We ran r2SCAN-D4/SMD//B3LYP-D4 on the aqueous cleavage of the Ge-Ge bond of Ge(GeH3)2(OH)-GeH3 (a cluster model of germanium) by NH2O⁻ (3 further explicit waters, etchant at 1 mol/L, associative path) (remark: this method missed its lab check; the change with temperature is unreliable; ωB97M-V's barriers for Ge and SiGe are far above those from measured etch rates) and found that its lg(k/s⁻¹) per bond from Eyring theory at 80 °C and c(etchant) = 1 mol/L is 1.6.

When a polar o-phase (Pca21) HfO$_2$ (011) film with 4 layers of metal ions and vacuum on both sides (P along [001], double-sided H$_2$O adsorption (3 per face) with 1 H⁺ removed at P+ and re-adsorbed at P−, all per 37 Å² cell) is calculated with HSE06 on r2SCAN+rVV10 geometries (remark: not checked against measurements; the bare film is only metastable), the ΔE$_{ads}$ per cell for H$_2$O on the clean film (negative for exothermic adsorption) is -8.360 eV.

We ran LAK on r2SCAN geometries on an O atom (bonded to 2 In and 1 Ga; 2.83 Å from the defect) at an O vacancy (charge 0; the missing O was bonded to 1 In and 2 Ga; nearest metals In at 1.8 Å, Ga at 1.8 Å, Ga at 2.7 Å, Ga at 3.0 Å and In at 3.6 Å) in amorphous indium gallium oxide with an atomic In:Ga ratio of 2:1 (remark: such values missed their lab check; a learned potential made the glass; the structure isn't a minimum in HSE06; it may ionize in a larger cell) and found that its C_Q(¹⁷O) is 4.82 MHz.

We ran r2SCAN-D4//ωB97X-D3(BJ) on the gas-phase dissociation TeH(OtBu) → Te(OtBu) + H (remark: not checked against measurements) and found that its bond cleavage energy at 0 K is 2.53 eV.

We ran RPBE//rev-vdW-DF2 on the reaction of adsorbed BH$_3$ with adsorbed I to give adsorbed BH$_2$ and adsorbed HI on Mo(321) pre-covered with 6.3 I atoms per nm² (supercell area of 1.11 nm²) (remark: not checked against measurements; an adsorbed state may be short-lived) and found that its Δ$_r$E for separately adsorbed species is 1.37 eV.

We ran ωB97M-V//r2SCAN+rVV10 on the reaction Cd* + 2 F* + 2 HI(g) → Cd vacancy + CdI2(g) + 2 HF(g) at a top Cd atom (originally bonded to 7 F) on (111) surface of CdF$_2$ (1.50 nm² supercell) (remark: r2SCAN+rVV10 missed its lab check on which materials etch) and found that its overall reaction energy, normalised to the number of atoms removed is 2.14 eV.

When a substrate-free Hf$_{0.5}$Zr$_{0.5}$O$_2$ film 6 cation layers thick, cut parallel to the ($\bar{1}$11) plane of the monoclinic P21/c crystal (Hf and Zr in alternate planes, with 2 H2O taken up on each face, doped with 1 Ge for Hf per 44 Å² cell, dopants in the second cation layer at the face with the higher vacuum level before doping) is calculated with one-shot HSE06 on r2SCAN+rVV10 orbitals and geometries (remark: not checked against measurements), the ΔE$_{sol}$(Ge) (rutile GeO$_2$ in, monoclinic HfO$_2$ out) is 1.016 eV per Ge.

We ran binary-encounter-Bethe (BEB) theory on G0W0 levels//ωB97X-D3(BJ) on gaseous NbOBr (name: bromooxoniobium) (remark: not checked against measurements) and found that its total EI cross section (50 eV) is 11.3 Å², its total EI cross section (70 eV) is 11.6 Å², its total EI cross section (100 eV) is 11.1 Å², its total EI cross section (200 eV) is 8.64 Å², its total EI cross section (500 eV) is 5.03 Å² and its total EI cross section (1000 eV) is 3.04 Å².